harmonic transition-state theory on r2SCAN+rVV10//rev-vdW-DF2 gives the reaction MoHCp(CO)3* → MoHCp(CO)2* + CO* on Mo(110) precovered with 11.4 O per nm² (1.75 nm² cell) (remark: the same calculation in rev-vdW-DF2 missed its lab check on clean surfaces' barriers; the layer has a lower arrangement that the search missed; may be too fast, as any rise to the separated fragments isn't counted) a log10 of the reaction probability per collision from the gas (300 °C, if the layer doesn't block it) of 0.0. PBEsol on r2SCAN geometries gives Fe substituting for N (FeN) in hafnium mononitride (Fm-3m) (chemical potentials bounded by the elemental phases or spontaneous vacancy formation, competing compounds not considered) (remark: not checked against measurements) a solution energy (Hf-rich, Fe from bulk Fe) of 2.83 eV and a solution energy (N-rich, Fe from bulk Fe) of 4.73 eV. HSE06 predicts that a F–Ti defect pair (FO–TiMg) in B1 magnesia (0 charge state, S = 3/2, symmetry close to Cs) has a net spin on all the F atoms of 0.12 electrons, a net spin on all the Mg atoms of 0.32 electrons, a net spin on all the O atoms of 0.41 electrons and a net spin on all the Ti atoms of 2.16 electrons. r²SCAN gives Ca on Al's site next to interstitial H in wurtzite AlN (P63mc) (in its lowest form at each charge) (remark: not checked against measurements) a transition level above valence band (+1/0) of 0.08 eV, a pressure coefficient of the transition level's height above the valence band (+1/0) of -1 meV/GPa and a pressure coefficient of the transition level's depth below the conduction band (+1/0) of 44 meV/GPa. r²SCAN gives an In atom (bonded to 6 O; to 7 O without the defect; 2.16 Å from the defect) at an O vacancy (charge +2; the missing O was bonded to 2 In and 1 Ga; nearest metals Ga at 2.0 Å, In at 2.2 Å, In at 2.6 Å, In at 3.0 Å and Ga at 3.4 Å) in non-crystalline In-Ga oxide of metal composition In:Ga = 2:1 (remark: not checked against measurements; a learned potential made the glass; without the cell's charged background, about 0.2 eV higher per unit of positive charge; with the core hole its sign may differ) an initial-state In 1s binding-energy shift (relative to its element's mean in the defect-free film) of 0.08 eV and an initial-state In 1s binding-energy shift (relative to the same atom without the defect) of 0.00 eV. r2SCAN+rVV10 gives the reaction O-Ti(OEt)3* + H → O-Ti(OEt)2* + EtOH (ligand's removal by a hydrogen atom; following O-H* + Ti(OEt)4 → O-Ti(OEt)3* + EtOH; the grafted Ti is bonded to one O of the surface) on low-cristobalite SiO2(101) carrying 4.9 single (Q³) SiOH groups per 100 Å² (1.63 nm² surface cell) a zero-point correction to the activation barrier (from the adsorbed state) of 0.06 eV, a zero-point correction to the transition-state energy (relative to the separated reactants) of 0.11 eV, a zero-point correction to the adsorption energy before reaction of 0.04 eV and a zero-point correction to the reaction energy (from the separated reactants to the separated products) of 0.26 eV. r2SCAN+rVV10 predicts that a Pca2_1 HfO2 (111) slab in vacuum (6 cation layers) (polar axis c, with 1 × (OH⁻ added on the positive face and H⁺ added on the negative face), doped with 1 Si for Hf per 45 Å² cell, dopants in the outermost cation layer at the polarization's negative face) (remark: not checked against measurements; includes a lasting rearrangement of the host) has a solution energy (taking up α-cristobalite and giving off monoclinic HfO2) of 0.862 eV per Si. HSE06 gives Br on O's site in bixbyite In2O3 (Ia-3) (charge +2, spin 1/2, about C1 symmetry, nucleus: In with 6 O at 2.08 to 2.30 Å, 2.3 Å from the atom with the most spin) (remark: the isotropic part lacks core polarization) an isotropic ¹¹⁵In hyperfine coupling a of -217 MHz and an axial ¹¹⁵In hyperfine coupling b (A∥ = a + 2b) of 6.47 MHz. HSE06 predicts that a C–Y defect pair (CO–YHf) in baddeleyite-type hafnium dioxide (most favourable atomic arrangement for each defect charge) (remark: not checked against measurements) has a transition level above valence band (+2/0) of 3.11 eV, a pressure coefficient of the transition level's height above the valence band (+2/0) of 14 meV/GPa and a pressure coefficient of the transition level's depth below the conduction band (+2/0) of -14 meV/GPa. r²SCAN predicts that a N–vacancy defect pair (NO–VLa) in hexagonal lanthanum(III) oxide (P-3m1) (charge +2, at a 4-fold site of O, C1 symmetry, local vibrational mode: the 3rd highest of 3) (remark: its lab check passed, but had no case like this) has an isotope shift of the harmonic wavenumber (¹⁵N in place of ¹⁴N at the defect's N) of -5.4 cm-1. r2SCAN molecular dynamics gives the F primary knock-on atom (PKA) in aluminum trifluoride (α-AlF3, 2 Al neighbours, 176-atom supercell at 0 K, PKA direction [0.86 0.14 -1 0.32], 29° from the closest bond direction, impact parameter 0.9 Å with the Al atom 1.6 Å ahead, single trajectory at E_PKA = 29.7 eV) a distance of the struck atom from its site (at 3.24 fs) of 0.55 Å, a distance of the struck atom from its site (at 4.55 fs) of 0.75 Å, a distance of the struck atom from its site (at 5.93 fs) of 0.94 Å, a distance of the struck atom from its site (at 9.13 fs) of 1.27 Å, a distance of the struck atom from its site (at 14.03 fs) of 1.66 Å and a distance of the struck atom from its site (at 20.87 fs) of 2.14 Å. ωB97X-D3(BJ) gives the reaction VCl4(g) + SiH4(g) → V(SiH3)Cl3(g) + HCl(g) an activation entropy at 298 K and 1 bar (from separated reactants, doublet path) of -126.0 J/(mol K) and a zero-point contribution to the activation enthalpy (from separated reactants, doublet path) of -2.3 kJ/mol. transition-state theory with Eckart tunneling on ωB97M-V//ωB97X-D3(BJ) gives the gas-phase reaction Ru(dmbd)(CO)2 + Si(CH3)(OSiH3)3 → Ru(Si(OSiH3)3)(dmbd)(CH3)(CO)2 (second reactant: a molecular model of a methyl; surface modeled: a low-k organosilicate; dmbd: 2,3-dimethylbutadiene) (remark: not checked against measurements; the pair has a much lower bound form, so the molecule may stay on the site instead; part of the path wasn't followed, so the barrier may be higher) a log10 of the rate constant in cm³ molecule⁻¹ s⁻¹ (100 °C, high-pressure limit) of -22.4, a log10 of the rate constant in cm³ molecule⁻¹ s⁻¹ (200 °C, high-pressure limit) of -21.4, a log10 of the rate constant in cm³ molecule⁻¹ s⁻¹ (300 °C, high-pressure limit) of -20.8 and a log10 of the rate constant in cm³ molecule⁻¹ s⁻¹ (400 °C, high-pressure limit) of -20.2. LDA gives wurtzite-structure AlN containing 25 at.% strontium and 25 at.% germanium relative to total cations (0 GPa, Al24Sr12Ge12N48 quasirandom supercell, single configuration, one polar domain) (remark: not checked against measurements) a piezoelectric constant e33 of 0.93 C/m², a piezoelectric constant e31 of -0.40 C/m², a piezoelectric constant e15 of -0.29 C/m² and a piezoelectric constant e31,f of a clamped film of -0.73 C/m². optB88-vdW//rev-vdW-DF2 gives H loss from C2H5* to give C2H4* and H* on the Si-terminated (210) facet of HfSi (axis convention b < c < a) (remark: not checked against measurements) a reaction energy (each species adsorbed separately) of 0.14 eV. transition-state theory on r2SCAN+rVV10 gives a single Pt adatom on bare NiAl(110) (remark: this method missed its lab check on barriers) a rate per path of hopping in the easiest direction (25 °C) of 1100 s⁻¹, a rate per path of hopping in the easiest direction (100 °C) of 77000 s⁻¹, a rate per path of hopping in the easiest direction (250 °C) of 1e+07 s⁻¹ and a rate per path of hopping in the easiest direction (400 °C) of 1.6e+08 s⁻¹.